Computed values

Q: What does r2SCAN (VASP, on a learned potential's structure, mesh: 2) give for the Si hop along Si⁰–Si³⁺–O at a rough SiO$_2$/Si(001) interface (entry 25, d(Si–Si) = 2.37 Å, ∠Si–O–Si = 141°)?
A: The formation energy relative to the atom in crystalline Si is 3.45 eV.